formula	system	theory	remark	ΔrG at 25 °C and gas partial pressures of 1 bar each [eV]	ΔrG at 400 °C and gas partial pressures of 1 bar each [eV]	ΔrG at 900 °C and gas partial pressures of 1 bar each [eV]
hydrogenated amorphous silicon (a-Si:H) containing 10% hydrogen (H12Si108 supercell)	reaction Si-Si + CH3OH → Si-OCH3 + H-Si of one molecule with one Si-Si bond, cleaving one typical 2.36 Å bond, attacked Si 4-fold and leaving Si 4-fold coordinated by Si, angles to the bond at the leaving atom 88°, 102° and 111°	r2SCAN+rVV10	this method missed its lab check on reaction energies; a learned potential made the glass; some cells of the glass have a lower form	1.74	2.49	3.44
organosilicate glass (SiCOH) with one methyl group to three Si (modelled as Si30C10O55H30)	reaction Si-O + CH3OH → Si-OCH3 + H-O of one molecule with one Si-O bond, at one 1.63 Å bond picked for a low product, with the attacked Si bonded to 3 O and 1 C, and the leaving O to 2 Si at an angle of 151° to the bond	r2SCAN+rVV10	this method missed its lab check on reaction energies; the glass is a bond-switching model	-0.25	0.38	1.16
amorphous TiSi2O6	reaction Ti-O + NH3 → Ti-NH2 + H-O of one molecule with one Ti-O bond, at one 1.93 Å bond picked as typical, with the attacked Ti bonded to 5 O, and the leaving O to 3 Ti at angles of 92° and 128° to the bond	r2SCAN+rVV10	this method missed its lab check on reaction energies; a learned potential made the glass; other bonds change too; the search is unsure in glasses with a metal	0.85	1.48	2.27
amorphous Hf2Si2O5N2	reaction Si-N + HBr → Si-Br + H-N of one molecule with one Si-N bond, at one 1.72 Å bond picked as typical, with the attacked Si bonded to 2 O and 2 N, and the leaving N to 3 Si at angles of 109° and 128° to the bond	r2SCAN+rVV10	this method missed its lab check on reaction energies; a learned potential made the glass; other bonds change too; the search is unsure in glasses with a metal; the molecule splits at another bond first; the attacked bond doesn't fully break	1.80	2.42	3.24
glassy Si2N2O	reaction Si-N + HCl → Si-Cl + H-N of one molecule with one Si-N bond, bond selected as typical, Si–N distance 1.7 Å, first shell of 4 N for the attacked Si and 3 Si for the leaving N, Si–N–Si angles involving the bond 111°, 116°	r2SCAN+rVV10	this method missed its lab check on reaction energies; a learned potential made the glass; the molecule splits at another bond first; the attacked bond doesn't fully break	1.44	2.05	2.84
amorphous SiOC (9 at.% C, no H, modeled as Si42C10O64)	reaction Si-O + CH3OH → Si-OCH3 + H-O of one molecule with one Si-O bond, attack on Si bonded to 3 O and 1 C, cleaving one typical 1.67 Å bond to O that bridges 2 Si at 131°	r2SCAN+rVV10	this method missed its lab check on reaction energies; the glass is a bond-switching model	1.16	1.92	2.89